MgOsO$_{4}$ (Pnc2, No. 30) / MACE-MPA-0 (machine-learned potential) / cell volume per atom 11.0 Å³ per atom
PbGeSi4 (Cm) / HSE06 / theoretical E$_{g}$^dir 0.781 eV